Simulation summary

## bare C54-TiSi2(001), reacted NF3 (split into N (on Si and Ti), F (on Si) and 2 × F (on Ti)), coverage 0.64 per nm²
r2SCAN on r2SCAN+rVV10 geometries results
remark: the thin slab distorts; the surface is metastable, as it has a lower form; other products may be lower
electron work function (EWF) with adsorbate: 4.48 eV

## non-crystalline Si4O5N2, one H2O molecule, at one cell's bottleneck, in a ring of 6 Si, 3 N and 3 O atoms, centred 1.77 Å from the nearest atom of the undisturbed glass, closest contact H to N 1.87 Å, at the transition state
r2SCAN+rVV10 results
remark: a learned potential made the glass; for the intact gas, which may also react with the glass
QTAIM charge of the molecule: -0.03 e
maximum bond length in the molecule: 0.971 Å
max. glass-atom displacement: 0.75 Å
strain energy of the glass network: 0.57 eV

## second intermediate in the aqueous cleavage of the Si-O bond of SiF3-OSi(OH)3 (a cluster model of SiO2) by water, 3 further explicit waters, in pure water, associative path; at this point: adduct
ωB97M-V/SMD//B3LYP-D4 results
Wiberg bond index (WBI) for the Si-O bond to the departing group: 0.67
IAO charge on the central Si atom: 2.02 e
IAO charge on the leaving O: -1.03 e

## SrZrO3 (perovskite, 8 f.u. cell, 6 Ca in place of Sr), one quasi-random cell, stress-free, space group P21/m
r2SCAN+rVV10 results
remark: not checked against measurements
ECoN(Sr): 7.1
maximum Sr displacement from the ideal position: 0.25 Å
average Zr bond length: 2.098 Å
smallest nearest-neighbor distance around Zr: 2.079 Å
ECoN(Zr): 6
maximum Zr displacement from the ideal position: 0.04 Å

## elementary step TiI2* → TiI* + I* at the N/Ti-terminated (100) surface of TiN
RPBE//rev-vdW-DF2 results
remark: this method puts whole depositions too far uphill
reaction energy for separately adsorbed reactants and products: 0.99 eV

## (CH3)3CN adsorbed on Si-terminated TaSi2(10-12)
rev-vdW-DF2 results
remark: this method missed its lab check
ΔE_form with CH4, NH3 and H2 gases as the energy reference: 1.53 eV

## (101) surface of α-cristobalite SiO2 at a coverage of 4.9 NH2 nm⁻², reaction N-H* + SiH3(NiPr2) → N-SiH3* + HNiPr2 (first ligand exchange), 1.63 nm² cell
RPBE//r2SCAN+rVV10 results
remark: not checked against measurements; the surface is metastable, as it has a lower form
binding energy of the reactant to the surface (negative if bound): 0.49 eV
net energy change from isolated reactants to isolated products: -0.30 eV
reaction energy ΔE from non-interacting reactants to adsorbed products, desorption not included: 0.31 eV
E_des of the gas-phase product: -0.61 eV

## amorphous Al2O3 surface with an OH density of 7.2 nm⁻², reaction EtOH → OEt* + H* (by O-H scission; EtOH = ethanol), 1.11 nm² cell
r2SCAN+rVV10 results
remark: one patch of a glass that a learned potential made; the product is barely a minimum; the slab has a lower form
bond distance of the new H-O bond in the final state: 1.03 Å
bond distance of the new O-Al bond in the final state: 1.79 Å

## monoclinic arsenic triselenide, B_i center
DD-RSH-CAM results
remark: a lower state may be missing; this method missed its lab check
lower limit of the stable charge states: -1 e

## amorphous 2:1:1 indium-gallium-zinc oxide, In atom (bonded to 6 O; 3.25 Å from the defect) at interstitial H (charge -1; as H on metal; nearest metals In at 1.8 Å, Zn at 2.0 Å, In at 2.8 Å, In at 2.9 Å and Ga at 2.9 Å)
r²SCAN results
remark: not checked against measurements; a learned potential made the glass; usually not the lowest form at this charge; without the cell's charged background, about 0.2 eV higher per unit of positive charge; with the core hole its sign may differ
In 1s binding energy shift without final-state effects, relative to the In average in the defect-free film: -0.45 eV
defect-induced initial-state shift in the In 1s binding energy of the same atom: 0.04 eV

## the aqueous cleavage of the Si-O bond of Si(OH)2F-OSi(OH)3 (a cluster model of SiO2) by water (helped by H2SO4), 3 further explicit waters, etchant at 1 mol/L, its parts already together, associative path
LC-ωPBE-D3(BJ)/SMD//B3LYP-D4 results
remark: this method missed its lab check
Gibbs free energy of association of the separated reactants into the reactant complex at 25 °C: 5.8 kJ mol⁻¹
free energy of the Si–O bond-forming transition state TS1 relative to the isolated reactants at 25 °C: 56.2 kJ mol⁻¹
free energy of intermediate 1 (adduct) at 25 °C with respect to the separated reactants: 40.9 kJ mol⁻¹
ΔG‡(TS2, H transfer) measured from the separated reactants at 25 °C: 59.5 kJ mol⁻¹
G(INT2, adduct) − G(separated reactants) at 25 °C: 50.7 kJ mol⁻¹
Gibbs free energy of TS3 (H transfer) relative to the separated reactants at 25 °C: 53.9 kJ mol⁻¹

## H-terminated Ge(100)-(2×1), one H per surface dimer atom, reaction Ge-H* + SnCl4 → Ge-Cl* + SnHCl3, 1.28 nm² cell
r2SCAN+rVV10 results
remark: not checked against measurements
E(adsorbed products) − E(separated reactants): -0.40 eV
E(separated products) − E(separated reactants): -0.05 eV
E_des of the gaseous product: 0.35 eV

## K adatom on suspended graphene containing a divacancy (DV)
HSE06+rVV10 on r2SCAN+rVV10 geometries results
remark: the same calculation in r2SCAN+rVV10 missed its lab check
maximum binding energy over all sites, relative to the free atom (positive = bound): 2.35 eV
relative energy of the permeation transition state (reference: isolated atom): 4.89 eV
energy at the most stable site relative to an adatom on the pristine sheet: -1.01 eV
energy at the top of the pass-through path measured from the adatom state on the pristine monolayer: 6.22 eV

## gas-phase electron-impact dissociative ionization e + SnCl2(OH) → SnCl2⁺ + OH + 2e
r2SCAN-D4//ωB97X-D3(BJ) results
remark: not checked against measurements
thermodynamic energy threshold E_thr at 0 K: 11.76 eV

## N_O in amorphous In-Zn oxide (In:Zn = 1:1), at an O site originally bonded to Zn at 1.95 Å, In at 2.07 Å, Zn at 2.08 Å, In at 2.14 Å
HSE06 results
remark: a learned potential made the glass; not checked against measurements, and a related check on crystals missed; one site in one model
(+1/-1) CTL above the VBM: 1.00 eV

## 2H-MoSe2 (P63/mmc), Ru on Mo's site
DD-RSH-CAM results
remark: less sure for a partly filled d or f shell
(+1/0) CTL above the VBM: 0.47 eV
(+1/0) CTL below the CBM: 0.92 eV
(0/-1) CTL above the VBM: 1.08 eV
(0/-1) CTL below the CBM: 0.31 eV